Calculated properties

We ran SCAN+rVV10 on a neutral Mg vacancy (next to 3 Se and 1 Te) in MgCd2SeTe2 (P3m1) (36-atom cell, from the pure elements) (remark: doubtful: it includes the strain energy of another functional's geometry) and found that its defect formation energy is 4.64 eV.

We ran MACE-MPA-0 (machine-learned potential) on H_i× in Al8Cr4Lu (I4/mmm, no. 139) (26-atom supercell, referenced to the pure elements) and found that its defect formation energy is -0.23 eV.

When a neutral Al-on-Pd antisite (11-fold site) in HfPd5Al (P4/mmm) (56-atom cell, from the pure elements) is calculated with DFT-PBEsol, the defect formation energy is 0.20 eV.

When Va_Ga× (site 2 of 2) in Ga3AuV12 (Pmmm, no. 47) (32-atom supercell, referenced to the pure elements) is calculated with DFT-PBEsol, the defect formation energy is 3.90 eV.